First-principles data

Compound & Case & Method & Remark & O 1s BE shift vs. mean O BE of the defect-free film [eV] \\
\hline
amorphous Ga2O3 & O atom (neighbours Ga at 1.83 Å (which has 4 O), Ga at 1.93 Å (5 O), Ga at 1.97 Å (4 O); 3.03 Å from the defect) at an O vacancy (charge 0; the missing O was bonded to 3 Ga; nearest metals Ga at 1.4 Å, Ga at 1.7 Å, Ga at 2.3 Å, Ga at 3.3 Å and Ga at 3.4 Å) & r2SCAN ΔSCF & not checked against measurements; a learned potential made the glass; includes a lasting rearrangement of the glass & -0.54 \\